| compound | symmetry | system | functional | remark | result |
|---|---|---|---|---|---|
| ordered Hg0.2Zn0.8Te | I-4m2 | - | r²SCAN | - | unit cell dimension a 4.376 angstrom; lattice parameter c 31.18 angstrom |
| Ba3SrPt3 | R-3 | - | r²SCAN | - | unit cell dimension a 9.464 angstrom; lattice parameter c 18.42 angstrom |
| La2Ir4ZnGe3 | P-4m2 | neutral Ir vacancy (site 1 of 3), 30-atom simulation cell | GGA-PBEsol | - | electronic density of states near the Fermi level (within about 0.4 eV) 0.566 states/eV per atom |
| TiBr2I | Cmcm | - | r²SCAN+rVV10 | doubtful | spin polarization around the Fermi energy 21.74 % |
| Ca2Ir4ZnGe3 | C222 | Sb-on-Ge substitution (5-fold site), 1 of 9 replaced | GGA-PBEsol | - | electronic density of states near the Fermi level (within about 0.4 eV) 0.395 states/eV per atom |
| MgGa | Cmcm | Pb-on-Mg substitution, 1 of 12 replaced | mBEEF | doubtful: it includes the strain energy of another functional's geometry | substitution energy E_sub 1.03 eV |
| Pd13Tl9 | P-3m1 | neutral Pd vacancy (site 4 of 4), 44-site supercell, μ_Tl at the Tl-rich limit | HSE | doubtful: it includes the strain energy of another functional's geometry | E_form 0.09 eV |
| CoNi2Cu | R-3m | (11-20) surface, 3.7 Å film | EAM (force field) | - | surface energy σ 2.04 J/m² |